DFT results

| Compound | Space group | System | Theory | Remark | Result |
|---|---|---|---|---|---|
| monoclinic HfO2, space group P21/c, doped with dysprosium (6.25% of cation sites) and containing 1.56% compensating oxygen vacancies | - | stress-free, one quasi-random Hf30Dy2O63 cell | DFT-LDA | - | mean static permittivity (at fixed strain) 17.1; lowest principal static permittivity (at fixed strain) 14.4; middle principal static permittivity (at fixed strain) 17.7; highest principal static permittivity (at fixed strain) 19.4 |
| vacant O site near the junction of Si4O5N2 with the (001) surface of Si | - | 0.3 Å into the amorphous Si4O5N2 from interface 1, total charge +1, reaction: Si-H-Si → Si-Si + H on a nearby anion | r2SCAN meta-GGA | one path at one site in one model; an end point may not be fully relaxed; more than one step, with one saddle converged; the products have a lower arrangement; not checked against measurements | reverse barrier 0.40 eV |
| amorphous InGaZnO4 (cooled at 3 K/ps) | - | Ga atom (bonded to 4 O; 3.02 Å from the defect) at interstitial H (charge -1; as H on metal; nearest metals Zn at 1.7 Å, Ga at 1.8 Å, Ga at 3.0 Å, Zn at 3.3 Å and Ga at 3.3 Å) | HSE06 on r2SCAN geometries | such values missed their lab check; a learned potential made the glass; usually not the lowest form at this charge; includes a lasting rearrangement of the glass | quadrupole coupling C_Q of ⁷¹Ga 20.3 MHz |
| GaN (wurtzite), Sb content 16.7% of cation sites | - | stress-free, one quasi-random Ga40Sb8N48 cell | HSE06 hybrid DFT | the same calculation in r2SCAN+rVV10 missed its lab check | optical permittivity perpendicular to c 6.97; optical permittivity along c 7.55 |
| the aqueous cleavage of the Si-Si bond of SiH(GeH3)(SiH3)-SiH3 (a cluster model of SiGe) by F⁻ | - | 3 further explicit waters, etchant at 1 mol/L, associative path | ωB97M-V/SMD//B3LYP-D4 | this method missed its lab check | electronic energy of the reactant complex relative to the separated reactants -22.2 kJ/mol; electronic energy of the first transition state relative to the separated reactants (Si-F forms) -10.5 kJ/mol; electronic energy of the first intermediate relative to the separated reactants (adduct) -16.3 kJ/mol; electronic energy of the second intermediate relative to the separated reactants (with the bond broken and a new group on the center) 39.5 kJ/mol; electronic energy of the third transition state relative to the separated reactants (Si-O forms and H transfer) 57.3 kJ/mol; electronic energy of the product complex relative to the separated reactants -82.8 kJ/mol |
| gas-phase reaction SbEtCl2 → SbCl2 + Et | - | - | PBE0-D3(BJ) | - | Sb-C distance to the leaving ligand in the reactant 2.154 Å; total Wiberg-Mayer bond order to the leaving ligand 0.92; relaxed force constant of the bond that breaks 197 N/m; Bader charge on the leaving ligand in the reactant -0.27 e; electronic dissociation energy to unrelaxed fragments 270 kJ/mol |
| Ti adatom on free-standing O-doped 1H-MoSe2 monolayer (one upper-face Se replaced by O) | - | - | RPBE on r2SCAN+rVV10 geometries | the same calculation in r2SCAN+rVV10 missed its lab check | binding energy (at its deepest site, against the free atom, positive if bound) 2.84 eV; energy relative to the free atom (at the transition state for passing through) -1.23 eV; energy relative to an adatom on the pristine sheet (at its deepest site) -1.25 eV; energy relative to an adatom on the pristine sheet (at the transition state for passing through) 0.36 eV |
| cubic Al | Fm-3m | free-standing (100) slab, 1.2 nm thick,, 6 atomic layers, 300 K, current along [011] | RPBE on rescaled r2SCAN geometries | not checked against measurements | ballistic conductance per width 22.1 G₀/nm; ballistic conductance per cross-sectional area 1.41 ×10¹⁵ S/m²; ratio to the bulk's ballistic conductance per area 0.976; ratio to the bulk's conductivity (at the same constant relaxation time) 0.894 |
| SiI adsorbate on Mo3Si(110), Si-terminated | - | - | r2SCAN+rVV10//rev-vdW-DF2 | the same calculation in rev-vdW-DF2 missed its lab check | formation energy (against SiH4(g), HI(g) and H2(g)) -1.62 eV |
| polar Pca2₁ phase of Hf0.5Zr0.5O2 with 6.25 cat.% Sm and compensating vacancies on 1.56% of O sites | - | stress-free, one quasi-random Hf15Zr15Sm2O63 cell, uniform polarization reversal with oxygen crossing the cation planes, through Pbcm | r2SCAN meta-GGA | the same calculation in r2SCAN+rVV10 missed its lab check; real films switch at far lower fields | intrinsic coercive field from the path's steepest slope (forward) 17.6 MV/cm; intrinsic coercive field from the path's steepest slope (backward) 16.8 MV/cm |
| gas-phase dissociative electron attachment e⁻ + Ni(NMe2) → Ni⁻ + NMe2 | - | - | B2GP-PLYP-D3(BJ)//ωB97X-D3(BJ) | not checked against measurements; the double hybrid and the other functionals disagree; spin-contaminated; an electronic state is unsure | thermochemical threshold energy at 0 K 0.33 eV |
| BaZrO3 (perovskite) | - | (110) film at -2% biaxial strain, space group Imma | r2SCAN+rVV10 | not checked against measurements | effective coordination number of Zr 6; largest displacement of Zr from its ideal site 0.00 Å; largest displacement of O from its ideal site 0.21 Å |
| a shorted capacitor of tetragonal (P4mm) BaTiO3 (001) between Ni-ended NiAl(001) electrodes | - | 17 cation planes thick, ending in BaO, CsCl-type NiAl strained to fit the film, abrupt single-domain model | PBEsol on r2SCAN+rVV10 geometries | the same calculation in r2SCAN+rVV10 missed its lab check; includes any change in the interface's bonding | change in the electron barrier on polarization switching (pointing away from the electrode minus toward it) 0.21 eV |
| the gas-phase ion-pair formation e⁻ + AlCl3(SMe2) → AlCl2(SMe2)⁺ + Cl⁻ + e⁻ | - | - | ωB97M-V//ωB97X-D3(BJ) | not checked against measurements | thermochemical threshold energy at 0 K 7.65 eV |
| cubic NiSi2 | Fm-3m | free-standing (111) slab, 3.11 nm thick,, 30 atomic layers, both faces Si-terminated and cut 0.78 Å above the next Ni layer | PBEsol on rescaled r2SCAN geometries | this method missed its lab check on elements' work functions | work function 4.59 eV |
| NH2 elimination from gaseous TiCl(NH2)⁺ yielding TiCl⁺ | - | - | ωB97M-V//ωB97X-D3(BJ) | not checked against measurements | dissociation energy at 0 K 3.76 eV |
| CC(O)O* → CCO* + O* on Cu(111) | - | - | optB88-vdW//rev-vdW-DF2 | not checked against measurements | reaction energy (each species adsorbed separately) -0.90 eV |
| gas-phase dissociative ionization e⁻ + GeCl3(OtBu) → GeCl2(OtBu) + Cl⁺ + 2 e⁻ | - | - | PBE0-D3(BJ)//ωB97X-D3(BJ) | not checked against measurements | thermochemical threshold energy at 0 K 16.76 eV |
| amorphous In2O3 (a-In2O3) | - | O atom (bonded to 4 In at 2.15 to 2.41 Å), defect-free, quenched sample 2 | HSE06 on r2SCAN geometries | such values missed their lab check; a learned potential made the glass | quadrupole coupling C_Q of ¹⁷O -1.94 MHz |
| the reaction AlH2(Me-amd)* → AlH2* + Me-amd* on Rh(111) | - | Me-amd: N,N'-dimethylacetamidinate | rev-vdW-DF2 | this method missed its lab check; a bond is so stretched that an adsorbate may be little more than its pieces | activation barrier from the adsorbed reactant 0.67 eV |
| gas-phase ion-pair formation e⁻ + GaMe(OH2) → Ga(OH2)⁺ + CH3⁻ + e⁻ | - | - | PBE0-D3(BJ)//ωB97X-D3(BJ) | not checked against measurements | thermochemical threshold energy at 0 K 7.84 eV |
| hydroxylated monoclinic ZrO2 (-111) surface with a bridging OH density of 4.5 nm⁻² | - | tricarbonyl(trimethylenemethane)ruthenium adsorbed on a full inhibitor layer of butanethiol (bound by BuSH + OH* → C4H9S* + H2O; 3.0 per nm²), 1.33 nm² cell | transition-state theory on rev-vdW-DF2//r2SCAN+rVV10 | not checked against measurements; with estimated vibrations | Arrhenius activation energy of molecular desorption (250 °C) 0.52 eV; log10 of the rate constant of molecular desorption in s⁻¹ (150 °C) 11.4; log10 of the rate constant of molecular desorption in s⁻¹ (250 °C) 12.6 |
| wurtzite GaN alloyed with Mg and Hf at 8.33% and 8.33% of the cation sites, respectively | - | stress-free, one quasi-random Ga40Mg4Hf4N48 cell, lowest unconstrained path found for polarization reversal in 48 formula units | r2SCAN meta-GGA | not checked against measurements | switching barrier 97.0 meV per formula unit |
| pair of neutral Si and Cr atoms in vacuum | - | lowest electronic state found, spin-unrestricted | scalar-relativistic ωB97M-V | unlike r2SCAN's | net number of unpaired spins (0.3 Å apart) 0.00; net number of unpaired spins (0.8 Å apart) 2; net number of unpaired spins (1 Å apart) 4; net number of unpaired spins (1.1 Å apart) 2; net number of unpaired spins (1.2 Å apart) 2 |